Calculations on MgAuGa (space group P4/nmm) with r²SCAN, for the best-conducting or the mean polarisation yield a lowest plasmon energy for the most conductive or the average polarisation of 11.71 eV.
With DFT (r2SCAN), we obtain for Na5Ca4(AsO4)4F (space group I-4) an incompressibility of 72 GPa.
With DFT (r2SCAN), we obtain for Mg6Cd2SeS7 (space group P3m1) a rigidity modulus of 19 GPa and a Young's modulus E of 52 GPa.
With r²SCAN+rVV10, we obtain for TiNb2Sb (space group P42/mmc) a volume of 18.0 Å³ per atom.
Calculations on Sc4Pd (space group I4/mmm) with r²SCAN+rVV10 yield a calculated energy gap of 0.00 eV.
Calculations on BaPbTi2O6 (space group R3m) with HSE06, on the structure from r²SCANh, of the electrons alone, at long wavelengths yield a n (HSE06) of 2.343 and a birefringence Δn calculated with HSE06 of 0.136.
Calculations on ordered W0.5Mo0.5 (space group Cmmm) with DFT (r2SCAN) yield an incompressibility of 297 GPa.
Calculations on wurtzite lithium chloride with DFT (r2SCAN) yield an incompressibility of 26 GPa. In experiments on LiCl (rock salt, Fm-3m), the bulk modulus is 31.53 GPa (single crystal, from stiffness constants).
With DFT (r2SCAN), we obtain for Nb3MoC4(310) surface (space group Pm-3m) an E_surf of 1.89 J m⁻².
Calculations on AlS (aluminum monosulfide) (space group Pnnm) with DFT (r2SCAN) yield a mass per unit volume of 2.06 g cm⁻³, a decomposition energy ΔEd (compound minus competing phases) of 44 meV atom⁻¹ and an E_coh per atom of 4.27 eV atom⁻¹.
Calculations on La6Mg3W4N16 (space group I-43d) with DFT (r2SCAN) yield a ΔEf of -1.23 eV atom⁻¹.
With r²SCANh, of the electrons alone, at long wavelengths, we obtain for CsHf6O2(CN2)3F15 (space group Cm) a refractive index n of 1.634 and a birefringence δ of 0.287.
With hybrid DFT (HSE06), we obtain for VFeCoBe (space group F-43m) (temperature: 300) a lattice thermal conductivity along the most conductive direction at 300 K from the Boltzmann transport equation with HSE06 of 83.17 W/mK, an average isotopically pure lattice thermal conductivity at 300 K (BTE, HSE06) of 84.55 W/mK, a 4ph share of the total scattering rate of heat-carrying phonons at 300 K (HSE06 phonon BTE) of 3.0 %, a mean free path above which phonons carry half of the heat at 300 K (Boltzmann transport, HSE06) of 114.1 nm, a HSE06 lattice thermal conductivity in the a direction at 300 K from the phonon BTE of 83.17 W/mK and a lattice thermal conductivity along the b axis at 300 K from the Boltzmann transport equation with HSE06 of 83.17 W/mK.
With DFT (r2SCAN), we obtain for FeCoNi6 (space group Fm-3m) a volume of 10.7 Å³ per atom.
Calculations on Sc3B4S(01-15) surface (space group R-3m) with DFT (r2SCAN) yield a work function of 3.53 eV.
Calculations on HgP2 (space group Pna21) with DFT (r2SCAN) yield a volume of 23.0 Å³ per atom.
With hybrid DFT (HSE06), we obtain for Cs2Si2Te5 (space group P213) a calculated energy gap of 2.20 eV.
With Boltzmann equation in r²SCAN+rVV10, we obtain for NbReSe4 (space group Pmma) (temperature: 300) (remark: relaxed again to a volume 9% larger than its try's) a directionally averaged lattice thermal conductivity κL at 300 K from the r2SCAN phonon BTE of 24.18 W/mK, a lowest directional κL at 300 K (r2SCAN+vdW) of 2.44 W/mK, a ratio of largest to smallest principal lattice thermal conductivity at 300 K from the phonon Boltzmann equation at the r²SCAN level of 14.78, a r2SCAN+vdW average phonon linewidth-to-frequency ratio at 300 K of 0.3 % and a coherence fraction κC/(κP + κC) at 300 K from r2SCAN BTE calculations of 0.17 %.
Calculations on ScCuAl4 (space group P4/mmm) with DFT (r2SCAN) yield a volume of 15.7 Å³ per atom.
Calculations on Zr2Co2GeTe (space group R3m) with DFT (r2SCAN) yield a mass per unit volume of 7.89 g cm⁻³, a decomposition energy ΔEd (compound minus competing phases) of -14 meV atom⁻¹ and an E_coh per atom of 5.21 eV atom⁻¹.
Calculations on Nd2MgSnO6 (space group P21/c) with DFT (r2SCAN) yield an incompressibility of 157 GPa.
Calculations on Li2CuSb (space group F-43m) with hybrid DFT (HSE06) yield a calculated Eg^dir of 1.86 eV.
With DFT (r2SCAN), we obtain for ZnBeTe2 (space group Pca21) an incompressibility of 54 GPa.
Calculations on Fe2MoO6 (space group Pbcn) with r²SCAN+U yield a ΔEf of -1.76 eV atom⁻¹.
Calculations on Cu2(BF4)F3 (space group P-1) with HSE06, on the structure from r²SCAN+U+rVV10, of the electrons alone, at long wavelengths yield a refractive index n of 1.448 and a birefringence δ of 0.087.
With Boltzmann equation in r²SCAN, we obtain for orthorhombic-I zirconium dioxide (space group Pbca) a coherence fraction κC/(κP + κC) at 300 K from r2SCAN BTE calculations of 6.04 %, a ratio of largest to smallest principal lattice thermal conductivity at 300 K from the phonon Boltzmann equation at the r²SCAN level of 1.25, a lattice thermal conductivity along the least conductive direction at 300 K (BTE, r2SCAN) of 9.39 W/mK, a r2SCAN BTE mode-averaged phonon linewidth normalized by frequency at 300 K of 1.66 %, a directionally averaged lattice thermal conductivity κL at 300 K from the r2SCAN phonon BTE of 10.87 W/mK and a r2SCAN orientationally averaged lattice thermal conductivity κ_lat for 20 nm grains at 300 K of 4.5 W/mK. Experiment gives ZrO2 (phase not stated) a thermal conductivity of 2 W/(m K) (ceramic, stabilised).
Calculations on Nb2CN (space group I41/amd) with DFT (r2SCAN) yield a mass per unit volume of 7.97 g cm⁻³, a decomposition energy ΔEd (compound minus competing phases) of 91 meV atom⁻¹, an E_coh per atom of 7.22 eV atom⁻¹ and a density of states at the Fermi level of 0.43 per eV per atom.
Calculations on TiWO5 (space group P-1) with hybrid DFT (HSE06) yield an ε∞ of 5.34, a frequency of the softest optical mode at the Brillouin-zone center of 87 cm⁻¹ and a maximum phonon frequency ω_max at Γ (with NAC) of 1028 cm⁻¹.
With DFT (r2SCAN), we obtain for ThRu2B2 (space group Fddd) a calculated energy gap of 0.00 eV.
Calculations on the (01-12) surface of KPrSnSe3 (space group P3m1) with r²SCAN+rVV10 yield an E_surf of 0.43 J m⁻².
With DFT (r2SCAN), we obtain for Sn5SbAs4 (space group R-3m) a rigidity modulus of 35 GPa and a Young's modulus E of 90 GPa.
With r²SCAN+U, we obtain for Cu3ScGa2O6 (space group C2/m) a total magnetic moment per atom of 0.00 μB per atom.